| compound | symmetry | case | functional | remark | result |
|---|---|---|---|---|---|
| bare W(110) surface | - | reaction HfCp(NMe2)3 → C11H22HfN3* + H* (by C-H scission; HfCp(NMe2)3 = (cyclopentadienyl)tris(dimethylamido)hafnium) at a full inhibitor layer of trimethoxy(phenyl)silane (bound by SiPh(OMe)3 → SiC9H13O3* + ½ H2; 1.3 per nm²), supercell area of 1.48 nm² | r2SCAN+rVV10 | - | C–H distance of the forming or breaking bond in the activated complex 1.64 Å; H–W distance of the forming or breaking bond in the activated complex 1.82 Å; C–W distance of the forming or breaking bond in the activated complex 2.53 Å |
| bare Mo(110) surface relative to amorphous SiO$_{2}$ with 4.1 OH nm⁻² | - | initial uptake of MoCl5 after the inhibitor methanesulfonic acid (100 Pa; a full layer wherever it stays), precursor partial pressure 10 Pa | transition-state theory on r2SCAN+rVV10 (no better than guessing on published processes) | this method missed its lab check on sticking probabilities; first steps on ideal surfaces, not a film's selectivity; one patch of a glass that a learned potential made; the limits are for a further step that takes 1 s or no time; the slab has a lower form; this approach missed its lab check on selectivity; uptake on Mo(110) is rough | lower limit of log10 of the uptake-rate ratio Mo(110)/SiO$_{2}$ at 250 °C -3.8; upper estimate of log10 of the uptake rate on Mo(110) relative to SiO$_{2}$ at 250 °C 23.5 |
| a-In$_{2}$O$_{3}$ with interstitial H | - | simulation cell of 180 atoms, sample ID 6 | HISS | a learned potential made the glass; not checked against measurements | position of the (+1/-1) defect level below the bottom of the conduction band (energetically most favourable site for each charge, hydride centres only at -1) -0.92 eV; thermodynamic (+1/-1) level measured downwards from the conduction band minimum, with the site optimized separately for each charge state -0.78 eV |
| single Ru adatom on the Cu(100) surface alloy with 25 at.% Pd in the outermost layer | - | - | transition-state theory on RPBE with r2SCAN+rVV10's prefactor | not checked against measurements; the added element's arrangement is assumed | single-path hopping rate in the most favourable direction at 25 °C 0.11 s⁻¹; single-path hopping rate in the most favourable direction at 100 °C 58 s⁻¹; single-path hopping rate in the most favourable direction at 250 °C 77000 s⁻¹; single-path hopping rate in the most favourable direction at 400 °C 4.2e+06 s⁻¹ |
| amorphous In-Zn oxide (In:Zn = 1:3) | - | In atom (with a share of the trapped electrons; neighbours O at 2.11, 2.14 and 2.15 Å; nearest metal Zn at 2.59 Å; 2.41 Å from the defect) at interstitial H (charge -1; as a hydroxyl; nearest metals In at 2.4 Å, Zn at 2.5 Å, Zn at 2.6 Å, Zn at 2.8 Å and Zn at 2.9 Å) | r2SCAN ΔSCF | not checked against measurements; a learned potential made the glass; it may ionize in a larger cell; metals trap two of the electrons, and in HSE06 such forms are almost never as stable as charge +1; includes a lasting rearrangement of the glass; without the cell's charged background, about 0.2 eV higher per unit of positive charge | In 3d core-level shift (CLS) from the mean In binding energy in the pristine film -0.54 eV |
| ScSi | Cmcm | Cl substituting for Si in an off-center position | RPBE | not checked against measurements | formation energy relative to the most stable Cl site in the extreme Sc-rich limit, where a native defect has zero formation energy 0.00 eV; formation energy relative to the most stable Cl site in the extreme Si-rich limit, where a native defect has zero formation energy 0.77 eV; defect formation energy relative to the lowest-energy Cl site, with chemical potentials halfway between their extremes 0.00 eV |
| a free-standing (100) film of 8 cation layers cut from tetragonal (P42/nmc) ZrO2 | - | indexed on a 3.6 × 3.6 × 5.2 Å cell, with 3 HF taken up on each face per 37 Å² cell | LDA on r2SCAN+rVV10 geometries | not checked against measurements; it may have no barrier to the lower form; rough, as the bare film leaves this phase; only metastable | energy of adsorption on the initially bare film, per HF (negative when energetically favoured) -1.910 eV |
| La,W co-doped antipolar orthorhombic Pbca HfO$_{2}$ with 6.25% La and 3.12% W on the cation sites | - | 0 GPa, Hf$_{29}$La$_{2}$WO$_{64}$ quasirandom supercell, single configuration | PBEsol | not checked against measurements | shortest lattice parameter of the pseudocubic cell 5.032 Å; intermediate pseudocubic lattice constant 5.083 Å; longest pseudocubic lattice constant 5.241 Å |
| an O vacancy near the interface of amorphous ZrO2 on amorphous Al2O3 | - | 1.9 Å into the amorphous Al2O3 from interface 1, total charge +1, reaction: H in the O vacancy → the vacancy + H on a nearby anion | HSE06 | one path at one site in one model; the reactants have a lower arrangement; not checked against measurements | E$_{TS}$ − E$_{IS}$ 2.13 eV |
| ZrO$_{2}$:Sc (Pca2₁, 12.5% cation-site substitution, 3.12% of O sites vacant for charge balance) | - | fully relaxed, one Zr$_{28}$Sc$_{4}$O$_{62}$ SQS, uniform shift-across (SA) switching path through Pbcm, O passing through the cation planes | r2SCAN+rVV10 | the polar phase is strongly distorted | mean anion displacement relative to the cations 0.818 Å; effective charge of an anion over its travel -2.00 e |
| Ta | Im$\bar{3}$m | vacancy-assisted Co migration, Ta-site substitutional–vacancy pair, vacancy also on the Ta site | PBEsol on r2SCAN geometries | the same calculation in r2SCAN missed its lab check on differences between solutes | Q with thermal equilibrium vacancies 4.46 eV; diffusion activation energy at constant vacancy concentration 1.18 eV |
| a-InGaZnO (In:Ga:Zn = 1:1:2) | - | In atom (bonded to 5 O; 3.81 Å from the defect) at an O vacancy (charge 0; the missing O was bonded to 1 In, 1 Ga and 1 Zn; nearest metals Ga at 1.4 Å, In at 1.8 Å, Zn at 2.4 Å, Zn at 3.2 Å and Zn at 3.3 Å) | LAK on r2SCAN geometries | such values missed their lab check, which had only other elements; a learned potential made the glass | ¹¹⁵In NQCC (C_Q) 207 MHz |
| amorphous In-Ga-Zn oxide (In:Ga:Zn = 4:2:3) | - | O atom (bonded to 3 In; to 4 In without the defect; 2.80 Å from the defect) at an O vacancy (charge +2; the missing O was bonded to 2 In, 1 Ga and 1 Zn; nearest metals Ga at 2.1 Å, In at 2.4 Å, In at 2.5 Å, Zn at 2.7 Å and In at 3.0 Å) | r²SCAN | such values missed their lab check; a learned potential made the glass | NQCC C_Q for ¹⁷O 4.88 MHz; asymmetry η$_{Q}$ of the quadrupole coupling tensor 0.49 |
| electron-induced dipolar dissociation of gaseous GeF$_{2}$Br into Br⁻ and GeF$_{2}$⁺ | - | - | PBE0-D3(BJ)//ωB97X-D3(BJ) | not checked against measurements | thermochemical reaction threshold ΔE(0 K) 9.39 eV |
| monoclinic Ga$_{2}$O$_{3}$ | - | V$_\text{O}$–Mg$_\text{Ga}$ center, most stable geometry for each charge state | r²SCAN | not checked against measurements | trace of the relaxation volume tensor for q = +1, E$_{F}$ at the VBM 6.6 Å3; ΔV$_{rel}$ (q = +1, E$_{F}$ = E$_{C}$) 13.8 Å3; strain derivative of the defect formation energy, dE_f/dε, for biaxial tension in the (001) plane, q = +1, E$_{F}$ at the VBM -63 meV/%; dE_f/dε (uniaxial stress ∥ [100], tensile ε > 0, q = +1, E$_{F}$ = E$_{VBM}$) 20 meV/% |
| silver substituted for silicon at the (110) twin boundary in MnP-structured NiSi | - | areal solute density 1/0.68 nm⁻² | RPBE | not checked against measurements; the fracture surfaces are metastable | Rice-Wang change in work of separation per solute atom, solute left in its as-cleaved position (negative if embrittling) -0.57 eV |
| aqueous Si-F hydrolysis on post-halogen-etch Si (Si(SiH$_{3}$)$_{3}$-F cluster) with H$_{3}$O⁺ as the acid | - | 1 further explicit water, etchant at 1 mol/L, direct path with no adduct | DLPNO-CCSD(T)/CBS//B3LYP-D4 plus ωB97M-V/SMD solvation | this method missed its lab check; rough, as its top isn't a saddle; with so few waters the separated reactants lie too high, so the etchant seems too reactive | Δ‡G at 25 °C (greatest increase from the reactants or any preceding local minimum) 104.9 kJ/mol; log10 of the per-bond transition state theory rate in s⁻¹ at 25 °C in 1 M etchant -5.6 |
| hydroxylated m-HfO$_{2}$($\bar{1}$11) slab with 2.3 singly coordinated and 2.3 bridge-bonded OH groups per nm² of surface | - | surface Hf atom (bonded to 6 O, and to C of the adsorbate; 1.9 Å below the adsorbate-free surface's top heavy atom) beside intact adsorbed CO, at a coverage of 0.76/nm² | HSE06 ΔSCF on r2SCAN+rVV10 geometries | its lab check passed, but had no case like this; less sure for a transition metal in a compound | Hf 4f7/2 binding energy shift relative to the substrate peak -0.15 eV |
| bare Mo(110) | - | reaction Ru(dmpd)2 → C14H21Ru* + H* (by C-H scission; Ru(dmpd)2 = bis(2,4-dimethylpentadienyl)ruthenium), 1.12 nm² cell | r2SCAN+rVV10 | - | C–H separation at the saddle point for the bond that breaks 1.53 Å; lower bound on the imaginary frequency along the reaction coordinate at the transition state 1000 cm^-1; ZPE correction to the transition-state energy, relative to the separated reactants -0.45 eV |
| gaseous RhOI2 | - | name: diiodooxorhodium | binary-encounter-Bethe (BEB) theory on Hartree-Fock orbitals with an ωB97M-V threshold | not checked against measurements; Hartree-Fock's electronic state may differ from DFT's | ⟨σ$_{ion}$ v⟩ for Maxwellian electrons at kT_e = 2 eV 6.1e-16 m³/s; ⟨σ$_{ion}$ v⟩ for Maxwellian electrons at kT_e = 3 eV 4.6e-15 m³/s; ⟨σ$_{ion}$ v⟩ for Maxwellian electrons at kT_e = 5 eV 2.7e-14 m³/s; ⟨σ$_{ion}$ v⟩ for Maxwellian electrons at kT_e = 10 eV 1.2e-13 m³/s |
| neutral Be atom interacting with a neutral Fe atom in vacuum | - | lowest-energy spin-unrestricted solution found | scalar-relativistic MP2 | unlike r2SCAN's | number of excess majority-spin electrons at a distance of 0.8 Å 0.00; number of excess majority-spin electrons at a distance of 1.2 Å 0.00; number of excess majority-spin electrons at a distance of 1.3 Å 0.00; number of excess majority-spin electrons at a distance of 1.6 Å 0.00 |
| HNMe2 adsorbed on hydroxylated rutile SnO2(110), with 4.7 terminal OH and 4.7 bridging OH per nm² | - | molecular adsorbate, areal density 0.78 nm⁻² | r2SCAN+rVV10 | - | shortest O-H···N hydrogen bond length, from surface H to acceptor N 1.61 Å |
| wurtzite Al$_{0.67}$Sc$_{0.33}$N carrying Zn on the cation sublattice at 4.17% site occupancy and O on the anion sublattice at 4.17% site occupancy | - | σ = 0, monodomain, single SQS configuration, Al$_{30}$Sc$_{16}$Zn$_{2}$N$_{46}$O$_{2}$ | r²SCAN | not checked against measurements | e$_{33}$ 2.77 C/m²; e$_{31}$ -0.72 C/m²; e$_{15}$ -0.22 C/m²; clamped-film piezoelectric coefficient e$_{31}$,f -2.55 C/m² |
| Ru_Al defect in the topmost plane of the Al-terminated (100) surface of RuAl | - | - | rev-vdW-DF2 | magnetic, but relaxed without spin | signed vertical distance of Ru above the clean slab's top atoms 0.17 Å; off-site displacement of Ru 0.17 Å; r(Ru–Ru) to the nearest neighbouring Ru atom 2.56 Å; nearest-neighbor Ru–Al distance 2.90 Å; partial charge on Ru from Bader analysis -0.35 e; maximum host-atom displacement 0.12 Å |